crystal & system & theory & remark & log₁₀(k/s⁻¹) at 200 °C & log₁₀(k/s⁻¹) at 300 °C & log₁₀(k/s⁻¹) at 400 °C \\
\hline
outward diffusion of H at the Rh(100) surface & the most weakly bound atom of an adsorbed layer of 15.5 H atoms/nm² (9 per cell), with the others left on the surface, from its most stable site up to 2.15 Å deep to that on the surface, no tunneling & rev-vdW-DF2 + harmonic transition-state theory & not checked against measurements & 9.6 & 10.1 & 10.5 \\